Simulation summary

At the r²SCAN+rVV10 level, FeGa3La4O12 (space group P-1, triclinic) shows a computed band-gap energy of 1.38 eV.
At the DFT (LDA) level, CoRhTiZn (space group F-43m, cubic) shows a computed band-gap energy of 0.00 eV.
According to DFT (r2SCAN), Al2AsGa4N3P2 (space group R3, rhombohedral) has an average volume per atom of 15.6 Å^3/atom.
According to DFT-PBEsol, rock salt CW (keeping the TaC lattice) has a mean nearest-neighbour distance of 2.222 Å and an avg. NN distance at the W site (6 neighbors) of 2.222 Å.